Calculated properties

r²SCAN+D3(BJ) predicts that C₂₂H₁₈N₄O₆S₂ [P2₁/c, no. 14] (uniaxially strained by +1% along [100]) has a harmonic average of the effective mass of holes over crystal directions of 4.436 m₀, a strain energy of 0.071 meV/atom and a uniaxial stress (tension positive) of 0.281 GPa.

HSE06 predicts that Cd₄Zn₄Se₇Te [Pmm2, no. 25] (sheared by +4.5% between the [001] and [100] axes) has a calculated band gap E_g of 1.6 eV.

r²SCAN predicts that Hf₆NO [R3̄, no. 148] has a unit-cell parameter a of 5.560 angstrom, a unit cell dimension c of 15.46 angstrom, a density of 13.25 g/cm³ and a mean NN distance of 2.225 angstrom.

r²SCAN predicts that Y₄ZnPdAu₂Al₈ [Cm, no. 8] (uniaxially strained by -3% along [001]) has a unit-cell parameter a of 8.764 angstrom, a cell length b of 13.69 angstrom, a unit cell dimension c of 5.412 angstrom, a density of 6.277 g/cm³, a mean NN distance of 2.692 angstrom and a shortest center-to-vertex distance in the Zn coordination polyhedron of 2.686 angstrom.

MACE-MPA-0 (machine-learned potential) predicts that TaMn₂AlB₄ [Pmmm, no. 47] has a lowest Γ-point phonon frequency excluding acoustic modes (imaginary reported as negative) of 133.9 cm⁻¹.

HSE06 gives Pb₄GeS₄Se [R3m, no. 160] a calculated direct band gap of 0.844 eV.

r²SCAN gives Pb₃CdSnTe₅ [R3m, no. 160] (ordering with R3m symmetry, 21% of pairs unlike) a density of 7.520 g/cm³, a mean NN distance of 3.182 angstrom, a unit-cell parameter a of 4.536 angstrom and a unit cell dimension c of 110.8 angstrom.

optPBE-vdW predicts that YAgCuPb [F4̄3m, no. 216] has a D(E) averaged from about 0.2 eV below to about 0.2 eV above E_F of 0.358 states/eV per atom and a ⟨v_F⟩ of 8.206 10⁵ m/s.

PET-OMAD-S (machine-learned potential) gives Ca₃PdGa₃Ge₂ [P6̄2m, no. 189] a polycrystalline shear modulus in the Voigt-Reuss-Hill approximation of 46.40 GPa, a VRH Young's modulus of 112.6 GPa, a single-crystal elastic constant C11 of 114.2 GPa, a single-crystal elastic constant C12 of 34.51 GPa, a single-crystal elastic constant C13 of 41.82 GPa and a single-crystal elastic constant C33 of 126.2 GPa.

HSE06 predicts that Cs₂AgAuCl₅F [Fmm2, no. 42] has a formation energy of -1.3 eV atom⁻¹.

SevenNet-0 (machine-learned potential) predicts that CrHfF₆ [I4/mmm, no. 139] has an atomic volume of 18 Å³ per atom.

r²SCANh predicts that PbNb₆O₁₆ [Amm2, no. 38] has an atomic volume of 13 Å³ per atom.